We ran LDA on a neutral vacant Ti site (site 2 of 3) in monoclinic ordered Zr0.25Ti0.75Si (Pm) (pure-element reservoirs, 32-atom supercell) (remark: doubtful: it includes the strain energy of another functional's geometry) and found that its formation energy E_f is 3.53 eV. We ran rev-vdW-DF2 on a sheet of 3R-NbSe2 (R3m) (2 layers) (remark: doubtful: the k-mesh, or the interpolation on it, may be too coarse) and found that its density of electronic states g(E) within roughly 0.2 eV on either side of the Fermi level is 0.913 states/eV per atom. We ran SevenNet-l3i5 (machine-learned potential) on orthorhombic CoFeB2 (Amm2) and found that its G_VRH is 94.99 GPa, its VRH-averaged elastic modulus E is 255.8 GPa, its ν_H is 0.347, its polycrystalline longitudinal elastic wave velocity v_l is 7.500 km s⁻¹, its transverse elastic wave velocity in the polycrystal is 3.634 km s⁻¹ and its Debye temperature Θ_D from the average sound velocity is 611.2 K. When monoclinic Nb2TaAsP2 (Cm) is calculated with WC, the density of electronic states g(E) within roughly 0.4 eV on either side of the Fermi level is 0.239 states/eV per atom. We ran PBE on orthorhombic ordered PtGe0.5Si0.5(100) surface (Pmn2_1) (5.5 Å slab) and found that its density of electronic states g(E) within roughly 0.2 eV on either side of the Fermi level is 0.473 states/eV per atom. We ran PBE on the (100) surface of ZrTiSi2 (Pmn21) (7.5 Å film) and found that its mean distance to the closest neighbouring atom is 2.506 Å, its vertical distance between the film's topmost and bottommost nuclei is 5.753 Å and its shortest interatomic contact is 2.386 Å. We ran PBEsol on monoclinic ReNbSi4 (C2/m) and found that its density of electronic states g(E) within roughly 0.2 eV on either side of the Fermi level is 0.193 states/eV per atom. When TeSe2 (P1) is calculated with PBE0@PBE, the calculated band gap is 1.70 eV. We ran r2SCAN on a neutral vacant La site in tetragonal Ni2LaGe2 (I4/mmm) (pure-element reservoirs, 25-atom supercell) (remark: doubtful: it includes the strain energy of another functional's geometry) and found that its formation energy E_f is 4.50 eV. We ran r2SCAN on the (010) surface of In5NP3As (Imm2) (8.2 Å film) and found that its mean distance to the closest neighbouring atom is 2.423 Å, its vertical distance between the film's topmost and bottommost nuclei is 7.693 Å and its shortest interatomic contact is 2.135 Å. We ran PBEsol on tetragonal Pb3S2Se (I4/mmm) and found that its cell volume per atom is 26.6 Å^3/atom. We ran PBEsol on α′-Ga2S3(010) surface (Cc) (6.4 Å slab) and found that its E_vac − E_VBM is 6.08 eV. We ran r2SCAN on rhombohedral ordered Mg0.5Zn0.5S0.5Se0.5(11-20) surface (R3m) (6.0 Å slab) and found that its calculated minimum direct band gap is 3.052 eV. We ran PBEsol on the (100) surface of Mg2SnSiN4 (I-4) (7.1 Å film) and found that its mean distance to the closest neighbouring atom is 1.855 Å, its vertical distance between the film's topmost and bottommost nuclei is 6.361 Å and its shortest interatomic contact is 1.711 Å. When rhombohedral InBiSe3 (R3m) is calculated with PET-OMAD-S+D3(BJ) (machine-learned potential), the cell volume per atom is 24.9 Å^3/atom. When a Ga dopant on a Ge site in monoclinic GeSi2O6 (C2) (sublattice concentration 1/4) is calculated with PBEsol, the total spin moment per cell is 1 μ_B and the maximum local spin moment is 0.128 μ_B.